Compound  Space group  Case  Functional  Remark  Result  expt.
Cs₄PbCl₆  R-3c, #167  -1.6% (11-20) biaxial strain  PET-OMAD-S (machine-learned potential)  -  strain energy per atom 1.553 meV atom⁻¹; average in-plane stress (σ_xx + σ_yy)/2 (tensile > 0) -0.430 GPa  -
Mo₃CoB₃  Cmcm, #63  -  PBE  -  a 3.164 Å; lattice parameter b 8.454 Å; unit-cell parameter c 10.78 Å  -
WMo₃C₄  Pmm2, #25  +1.6% (001) biaxial strain  r²SCAN  -  maximum distance from C to its first-shell neighbors 2.228 Å; strain component in the direction normal to (001) -0.942 %  -
CdBr2  -  sheet  rSCAN  -  electron affinity (EA) 3.76 eV  -
VFe  Pm-3m  -1% biaxial strain in the (001) plane  PBEsol  -  electronic density of states near the Fermi level (within about 0.2 eV) 1.338 states/eV per atom; ⟨v_F⟩ 2.779 10⁵ m/s; electron spin polarization in an energy window around E_F 61.76 %; highest spin magnetic moment among all atomic sites 0.893 Bohr magnetons; strain energy per atom 1.374 meV atom⁻¹; average in-plane stress (σ_xx + σ_yy)/2 (tensile > 0) -1.999 GPa  unstrained VFe (Pm-3m): ordered moment = 0.9 μB (for Fe, ordered alloy, sublattice average, slight atomic disorder, neutron diffraction)
titanium  Fm-3m, #225  -  LDA  -  elastic stiffness constant C44 59.11 GPa  -
PtAgSn₂  P-3m1, #164  -  PET-OMat-S (machine-learned potential)  -  elastic stiffness constant C44 26.82 GPa; polycrystalline Poisson's ratio ν (Hill average) 0.370; polycrystalline longitudinal sound velocity 3.063 km s⁻¹; shear sound speed (polycrystalline) 1.391 km s⁻¹; Θ_D (elastic) 165.0 K  -
TaPtSi₂  P4/mmm, #123  -  PBEsol  -  heat of formation -0.46 eV/atom  -
Sr₂HfZrO₆  I4/m, #87  -  MACE-MPA-0 (machine-learned potential)  -  V/N 14.2 Å³/atom  -
HfNbAlC  P3m1  -  r²SCAN  doubtful  energy relative to the ordered P-3m1 structure -8.770 meV atom⁻¹  -
Sr₂TaPbO₆  P4/mmm, #123  at 5 GPa  LDA  -  electronic density of states near the Fermi level (within about 0.2 eV) 0.056 states/eV per atom  -
VMoC2  P4/mmm  -  LDA  -  heat of formation -0.22 eV/atom  -
HfNbGe₂O₈  I-4m2, #119  -  LDA  doubtful  electronic density of states near the Fermi level (within about 0.4 eV) 0.316 states/eV per atom  -
TaTi₂VSi₄  Pmmm, #47  at the lattice parameters of ZrTi₂VSi₄  PBE  -  mean nearest-neighbour (NN) spacing 2.607 Å; average nearest-neighbor distance at the 12-coordinate Ta site 2.814 Å  -
fluorite cadmium difluoride  -  -  PBEsol  -  a 5.384 Å; mass density 6.402 g cm⁻³; mean nearest-neighbour (NN) spacing 2.331 Å; minimum first-shell distance around Cd 2.331 Å; maximum distance from Cd to its first-shell neighbors 2.331 Å  a = 5.39 Å (cF12), density = 6.33 g/cm³ (298 K)
cubic double perovskite strontium nickel tungstate  -  -  AM05  -  magnetic moment per atom 0.20 μB/atom  -